Simulation summary

## amorphous multicomponent oxide with In, Ga and Zn cations in a mole ratio of 5:1:6, O atom (bonded to 1 In and 3 Zn; 3.24 Å from the defect) at interstitial H (charge -1; as a hydroxyl; nearest metals In at 2.5 Å, In at 2.6 Å, Zn at 2.6 Å, Zn at 2.7 Å and In at 2.9 Å)
LAK on r2SCAN geometries results
remark: such values missed their lab check; a learned potential made the glass; it may ionize in a larger cell; metals trap two of the electrons, and in HSE06 such forms are almost never as stable as charge +1; includes a lasting rearrangement of the glass; the sign means little, as η is near 1
nuclear quadrupole coupling constant C_Q of ¹⁷O: -1.75 MHz

## gas-phase dissociative electron attachment e⁻ + BMe(OH2) → B(OH2)⁻ (as loosely held pieces) + CH3
ωB97M-V//ωB97X-D3(BJ) results
remark: not checked against measurements
thermochemical threshold Eth(0 K): -1.76 eV

## bare NiAl(110), surface Ni atom (bonded to 6 Al and 4 Ni, and to Al of the adsorbate; 0.2 Å below the adsorbate-free surface's top heavy atom) beside intact adsorbed AlMeCl2, coverage 1.08 per nm²
r2SCAN ΔSCF on r2SCAN+rVV10 geometries results
remark: its lab check passed, but had no case like this
Ni 2p3/2 BE (vs. EF, one-point calibration to experiment): 853.19 eV
binding energy offset of the nickel 2p3/2 photoemission peak from the substrate's own peak: 0.32 eV
initial-state contribution to the Ni 2p3/2 core-level shift relative to the substrate peak: 0.26 eV
Ni 2p3/2 core-level shift from the substrate line (final-state part only): 0.06 eV

## the reaction CH3CHCH* → CH2CHCH* + H* on Si-terminated PtSi(011) (axes b < a < c)
rev-vdW-DF2 results
remark: this method missed its lab check
Ea from the adsorbed reactant: 0.83 eV

## pair of neutral C and Re atoms in vacuum, state: lowest found, energy reference: free atoms
scalar-relativistic r2SCAN results
remark: not checked against measurements
interaction energy at a separation of 0.2 Å: 7129.4 eV
interaction energy at a separation of 0.25 Å: 4349.8 eV
interaction energy at a separation of 0.3 Å: 2837.0 eV
interaction energy at a separation of 0.35 Å: 1913.6 eV
interaction energy at a separation of 0.4 Å: 1322.9 eV
interaction energy at a separation of 0.45 Å: 938.8 eV

## gaseous aniline, C atom (bonded to N and 2 C), isolated-molecule calculation
HSE06 ΔSCF on r2SCAN+rVV10 geometries results
C 1s BE (vs. E_vac, one-point calibration to experiment): 291.41 eV
EB(C 1s) − EB(C 1s of C bonded to 4 H in gas-phase CH4): 0.57 eV

## N occupying the oxygen site in amorphous 2:2:1 In-Ga-Zn oxide, charge -1, as a nitride ion, with N bonded to Ga at 1.82 Å, In at 2.05 Å, In at 2.06 Å
r2SCAN results
remark: a learned potential made the glass
wavenumber of the highest harmonic normal mode of the defect in a frozen host: 788 cm-1
Bader effective charge of that N: -1.51 e

## rock salt GaN with Lu on 50% of the cation sites, stress-free, one quasi-random Ga24Lu24N48 cell
r2SCAN+rVV10 results
average volume per cation: 23.25 Å3

## amorphous Al2O3 capped with amorphous HfO2, O atom (bonded to 3 Hf at 2.06 to 2.22 Å; 3.3 Å from the defect's centre; 2.6 Å into the amorphous HfO2 from the interface) at an O vacancy (charge +2; 0.3 Å into the amorphous Al2O3 from the interface) in a stack
r2SCAN ΔSCF on HSE06 geometries results
remark: atoms' shifts narrowly missed their lab check; one small model of the interface; includes a wider rearrangement of the stack; atoms move off their sites; the defect has rebonded away from its first site; not converged with the cell's size
ΔBE (O 1s, same atom, with defect minus without): 1.27 eV

## surface reaction SiCl2_ads → SiCl_ads + Cl_ads on single-crystal Rh(111)
optB88-vdW//rev-vdW-DF2 results
remark: the same calculation in rev-vdW-DF2 missed its lab check
Ea from the adsorbed reactant: 0.11 eV
saddle-point energy with respect to the gaseous reactant: -3.23 eV

## pair of neutral Mo and I atoms in vacuum, state: lowest found, energy reference: free atoms
scalar-relativistic MP2 results
remark: not checked against measurements
interaction energy at a separation of 0.35 Å: 8585.8 eV
interaction energy at a separation of 0.4 Å: 5908.3 eV
interaction energy at a separation of 0.45 Å: 4255.8 eV
interaction energy at a separation of 0.5 Å: 3168.8 eV
interaction energy at a separation of 0.6 Å: 1822.8 eV
interaction energy at a separation of 0.7 Å: 1055.8 eV

## adlayer of TiCp on N/Ti-terminated TiN(100), surface cell area 1.34 nm²
RPBE//rev-vdW-DF2 results
remark: not checked against measurements; lies above a mixture of thinner and denser layers in rev-vdW-DF2
E_f per adsorbate at 1.5 nm⁻² (average, referenced to Ti(s), CH4(g) and H2(g)): 6.10 eV

## one Rh atom on a free-standing 1H-MoTe2 sheet with an O impurity on one Te site of the upper surface, adsorbed from above
r2SCAN+rVV10 results
remark: this method missed its lab check
height relative to the layer mid-plane (negative below): 2.02 Å

## zinc-blende indium phosphide, H_P center
r2SCAN+rVV10 results
Q_Bader(H), q = +2: -0.44 e
Q_Bader(H), q = 0: -0.45 e

## oxygen vacancy near the a-Al2O3/β-Ga2O3(-201) interface, 1.4 Å into the amorphous Al2O3 from interface 1, total charge +1, reaction: H in the O vacancy → the vacancy + H on a nearby anion
HISS results
remark: one path at one site in one model; the products have a lower arrangement; not checked against measurements
reverse barrier: 1.05 eV
reaction energy, ΔE: 2.00 eV

## heavily doped SiGe (F-43m) with 1.56% substitution of Si by Ga ([Ga] = 3.7×10²⁰ cm⁻³), ordered alloy, neutral dopants in a periodic supercell, undoped r2SCAN lattice parameters
r2SCAN results
remark: the same calculation in HSE06 missed its lab check
change in conductivity effective mass on including SOC (pristine host, rigid-band model, same hole density): 14 %